Calculated properties

Hg2Tl6Sb [P-62m] by DFT-r2SCAN → reflectivity for light of wavelength 450 nm 66 %, reflectivity for light of wavelength 550 nm 70 %, reflectivity for light of wavelength 633 nm 64 %, reflectivity for light of wavelength 650 nm 62 %
Ti4GeSb7 [Pm] by DFT-r2SCAN → titanium 3d density of states at the Fermi energy per eV per titanium atom 0.71, germanium 4s density of states at the Fermi energy per eV per germanium atom 0.040, germanium 4p density of states at the Fermi energy per eV per germanium atom 0.11, antimony 5s density of states at the Fermi energy per eV per antimony atom 0.018, antimony 5p density of states at the Fermi energy per eV per antimony atom 0.14
FeSe3Ta [No. 11] by r2SCAN+rVV10 → iron 3d density of states at the Fermi energy per eV per iron atom 0.14, tantalum 5d density of states at the Fermi energy per eV per tantalum atom 0.13, selenium 4p density of states at the Fermi energy per eV per selenium atom 0.066
Ga5PtY3 [No. 189] by DFT-r2SCAN → single-crystal elastic constant C11 165 GPa, single-crystal elastic constant C12 50.8 GPa, single-crystal elastic constant C13 63.6 GPa, single-crystal elastic constant C33 180 GPa, single-crystal elastic constant C44 85.9 GPa
RuSiZr [No. 189] by DFT-r2SCAN → ΔHf -0.99 eV/atom
AlNi4 [No. 74] by DFT-r2SCAN → mean Bader basin volume V_Bader of Ni 12.4 Å³, mean Bader basin volume V_Bader of Al 5.3 Å³
CN2O2V2 [No. 164] by DFT-r2SCAN → ⟨μ_spin(V)⟩ including induced moments 2 μ_B
C12H28Br12Cu6N4Pb [R-3] by DFT-HSE06 → computed Eg^dir 3.78 eV, computed band-gap energy (incl. SOC) 3.28 eV, computed SOC-corrected minimum direct gap 3.33 eV
CuPdRhSe4 [No. 74] by DFT-r2SCAN → density of states at the Fermi energy 0.32 per eV per atom
EuGa2Te4 [No. 66] by r2SCAN+rVV10 → density of states at the Fermi energy 0.23 per eV per atom
Nb8Ta [No. 139] by DFT-r2SCAN → mean Bader basin volume V_Bader of Ta 19.2 Å³, mean Bader basin volume V_Bader of Nb 17.9 Å³
Ce4Rh4Si3 [No. 15] by DFT-r2SCAN (remark: metallic, and in good metals electrons carry most of the heat) → Pugh ratio (K/G) 2.50, compressional wave velocity 4.08 km s⁻¹, shear-wave speed cs 2.09 km s⁻¹, vm 2.34 km s⁻¹, T_Debye 257 K, glass limit of κ_lat 0.63 W/(m·K)
CrCuFeS4 [No. 91] by DFT-r2SCAN → density of states at the Fermi energy 0.11 per eV per atom
Mo3NbW4 [No. 47] by DFT-r2SCAN → mean Bader effective charge QB of Nb 0.76 e, mean Bader effective charge QB of W -0.22 e, mean Bader effective charge QB of Mo 0.05 e
Ag5Li5Mg2 [No. 12] by DFT-r2SCAN → abs. cross section per particle volume (small sphere in water, 400–700 nm) 27 μm²/μm³, abs. cross section per particle volume (small sphere in water, 700–1350 nm) 1.7 μm²/μm³
AgPd3Sc4 [No. 123] by DFT-r2SCAN → interband ε2 at 3 eV 5.8, interband ε2 at 5 eV 12
Ag4Au2Sr [No. 65] by DFT-r2SCAN → electric field gradient Vzz at Sr 3.79 ×10²¹ V/m², strontium electric field gradient (EFG) asymmetry parameter 0.04, absolute value of eQV_zz/h at the strontium nucleus 27.9 MHz, highest pure quadrupole resonance frequency of strontium 4.65 MHz
FeSbTe [No. 10] by DFT-r2SCAN → ΔHf 0.02 eV/atom
EuIn4 [No. 12] by DFT-r2SCAN → free-carrier plasma energy without interband screening 3.21 eV, minimum unscreened ħω_p over polarizations 3.06 eV, first (lowest) plasmon energy 11.31 eV, plasmonic quality factor −ε1/ε2 at 633 nm 0.14, solar absorptance αs (opaque) 35 %, visible light transmittance of a 10 nm film 14 %
Ac2SnCl2 [P-3m1] by r2SCAN+rVV10 → mean Bader basin volume V_Bader of Ac 27.9 Å³, mean Bader basin volume V_Bader of Sn 50.4 Å³, mean Bader basin volume V_Bader of Cl 30.5 Å³
Co5Ni4 [No. 139] by DFT-r2SCAN → average interband contribution to Im(ε) in the 800–2500 nm range 42
C8H12N2NiO4S [No. 26] by r2SCAN+rVV10 → average volume per atom 8.7 Å³ per atom
Bi2RuSc8 [No. 71] by DFT-r2SCAN → net magnetization 0.00 μ_B/atom
As2O6Pd [No. 53] by DFT-r2SCAN → nearest-neighbour As–O distance 1.66 angstrom, nearest-neighbour Pd–O distance 2.01 angstrom
Al9Ca2La [No. 166] by DFT-r2SCAN → average volume per atom 20.5 Å³ per atom
Ni2In2Ga [Immm] by DFT-r2SCAN → nickel 3d density of states at the Fermi energy per eV per nickel atom 0.52, indium 5s density of states at the Fermi energy per eV per indium atom 0.062, indium 5p density of states at the Fermi energy per eV per indium atom 0.23, gallium 4s density of states at the Fermi energy per eV per gallium atom 0.073, gallium 4p density of states at the Fermi energy per eV per gallium atom 0.20
F9K3Li2Pt [No. 164] by DFT-r2SCAN → atomization energy per atom with SOC 3.90 eV/atom
Ag7MgSb2Zn2 [No. 65] by DFT-r2SCAN → electric field gradient Vzz at Mg 0.25 ×10²¹ V/m², magnesium electric field gradient (EFG) asymmetry parameter 0.28, absolute value of eQV_zz/h at the magnesium nucleus 1.20 MHz, highest pure quadrupole resonance frequency of magnesium 0.355 MHz, electric field gradient Vzz at Zn -0.44 ×10²¹ V/m², zinc electric field gradient (EFG) asymmetry parameter 0.84
C24H30N6O6S4 [No. 2] by r2SCAN+rVV10 → average volume per atom 9.8 Å³ per atom
Pd4Sb4Ti3 [No. 121] by DFT-r2SCAN → energy offset between the first and second valence bands 0.00 eV
Nb4Rh5Zn [No. 123] by DFT-r2SCAN → interband ε2 at 0.5 eV 78, interband ε2 at 0.75 eV 35, interband ε2 at 1 eV 23, interband ε2 at 1.25 eV 18, interband ε2 at 1.5 eV 22, interband ε2 at 2 eV 33
Li3PrAs2 [P-3m1] by r2SCAN shifted to the HSE06 gap → n⊥c (λ = 589 nm) 4.01, nc(589 nm) 3.16